At the optB88-vdW//rev-vdW-DF2 level, the splitting of surface-bound BH into boron and hydrogen adatoms on the (111) face of rhodium precovered with 13.9 fluorine atoms per square nanometer (1.01 nm² cell) (remark: the same calculation in rev-vdW-DF2 missed its lab check on clean surfaces' barriers; an adsorbed atom has sunk below the surface; only an estimate, as no saddle converged) shows an Ea of the reverse step, with the products adsorbed apart as the reference of 0.44 eV.
According to rev-vdW-DF2, the elementary step MoO2Cl* → MoOCl* + O* on O-covered Mo(110) with 8.0 preadsorbed O atoms per nm² (1.12 nm² cell) (remark: this method missed its lab check on clean surfaces' barriers; the barrier may be too high, as the path starts above the reactants' lowest state; the saddle has no imaginary mode on a rigid slab; the layer rearranges into a higher form than its reference, and a lower one may exist) has an Ea of the reverse step, with the products adsorbed apart as the reference of 0.66 eV and a transition-state destabilisation relative to the clean surface, both energies referenced to the gas (positive = less stable) of 1.52 eV.
According to r²SCAN+rVV10//rev-vdW-DF2, the reaction HCl* → Cl* + H* on Si-terminated tetragonal MoSi2(112) precovered with 8.1 Cl per nm² (1.24 nm² cell) (remark: the same calculation in rev-vdW-DF2 missed its lab check on clean surfaces' barriers; the surface itself rearranges; the layer has a lower arrangement that the search missed; counts from the reactant's rearranged layer; the top may be too high, as its layer is in a higher form than the reactant's; may include a further rebuilding of the surface) has an Ea of the reverse step, with the products adsorbed apart as the reference of 1.15 eV.
At the rev-vdW-DF2 level, RuCl2(CO)2(a) → RuCl2(CO)(a) + CO(a) on oxygen-precovered ruthenium (0001) at 9.8 O nm⁻² (1.02 nm² cell) (remark: this method missed its lab check on clean surfaces' barriers; the layer rearranges into a higher form than its reference, and a lower one may exist; the barrier may be too high, as the path starts above the reactants' lowest state) shows an Ea of the reverse step, with the products adsorbed apart as the reference of 1.22 eV.
At the optB88-vdW//rev-vdW-DF2 level, the reaction H2* + Cl* → HCl* + H* on Ir(111) precovered with 5.8 I per nm² (1.03 nm² cell) (remark: the same calculation in rev-vdW-DF2 missed its lab check on clean surfaces' barriers) shows an Ea of the reverse step, with the products adsorbed apart as the reference of 0.65 eV.
At the optB88-vdW//rev-vdW-DF2 level, the dissociation of SiH4* into SiH3* and H* on the Si-terminated C54 TiSi2(111) surface precovered with 7.3 Cl atoms/nm² (1.36 nm² cell) (remark: the same calculation in rev-vdW-DF2 missed its lab check on clean surfaces' barriers; the surface itself rearranges; the layer rearranges into a lower form than its reference; an adsorbed state may be short-lived; the layer has a lower arrangement that the search missed; counts from the reactant's rearranged layer; the top may be too high, as its layer is in a higher form than the reactant's; may include a further rebuilding of the surface) shows an Ea of the reverse step, with the products adsorbed apart as the reference of 1.23 eV.
According to RPBE//rev-vdW-DF2, the reaction HI* → H* + I* on Al-terminated θ-CuAl2(001) precovered with 10.9 F per nm² (1.46 nm² cell) (remark: the surface itself rearranges; the layer has a lower arrangement that the search missed; counts from the reactant's rearranged layer; the top may be too high, as its layer is in a higher form than the reactant's; the search may have missed a lower arrangement of the layer; may include a further rebuilding of the surface; only an estimate, as no saddle converged) has an Ea of the reverse step, with the products adsorbed apart as the reference of 2.09 eV.